Simulation summary

r2SCAN run on LaTa7O19 (space group P-6c2) finished: computed Kane energy parameter of the lowest vertical band-to-band transition = 0.00 eV
r2SCAN+DMFT at 600 K with a fixed double counting run on YCoSn (space group P-62m), double counting: fixed, bands: r2scan, kelvin: 600 (remark: with mostly assumed scattering) finished: paramagnetic DMFT electronic thermal conductivity at 600 K = 16.0 W/m-K